Simulation summary

When monoclinic BiSb3O8 (#5) is calculated with MACE-MPA-0 (machine-learned potential), the energy of formation is -1.57 eV per atom. We ran r2SCAN on white tin (Sn) (+2.4% biaxial strain in the (100) plane) and found that its density of states within about 0.2 eV of the Fermi level is 0.449 states/eV per atom, its mean Fermi velocity is 13.13 10⁵ m/s, its Drude plasma energy (mean over directions) is 8.958 eV, its resistivity times mean free path, ρλ (mean over directions) is 8.786 10⁻¹⁶ Ω m², its energy relative to the unstrained cell is 5.244 meV/atom and its mean in-plane stress, positive in tension is 1.182 GPa. We ran r2SCAN on orthorhombic BeCd3Se2Te2 (#35) (remark: without LO-TO splitting) and found that its top optical phonon is 403 cm⁻¹. When monoclinic ordered ReS1.5Se0.5 (#6) is calculated with r2SCAN+D3(BJ), the density is 8.233 g/cm³, the mean distance to the nearest neighbour is 2.398 Å, the lattice constant a is 5.828 Å, the lattice constant b is 3.054 Å, the β of the conventional cell is 106.6 ° and the mean distance from the Re site to its 6 nearest neighbours is 2.429 Å.